First-principles data

cubic zirconia(110) (distorted by relaxation) grown on tetragonal iridium oxide (100) was studied in r2SCAN+rVV10 (remark: this method missed its lab check), where its out-of-plane high-frequency dielectric constant of the film equals 5.31.